[DFT (r2SCAN)] amorphous InGaZnO4, Zn atom (bonded to 4 O; 2.26 Å from the defect) at interstitial H (charge -1; as a hydroxyl; nearest metals Zn at 2.2 Å, Zn at 2.3 Å, Ga at 2.4 Å, In at 2.7 Å and In at 3.0 Å) (remark: such values missed their lab check; a learned potential made the glass; it may ionize in a larger cell; metals trap two of the electrons, and in HSE06 such forms are almost never as stable as charge +1; includes a lasting rearrangement of the glass): quadrupole coupling C_Q of ⁶⁷Zn = 20.3 MHz, field-gradient asymmetry η = 0.70